PBE0 run on ordered Ge₀.₂₅Si₀.₇₅O₂ [Pmm2] (remark: doubtful: it includes the strain energy of another functional's geometry) finished: relative energy vs. Immm ordering = 3.294 meV atom⁻¹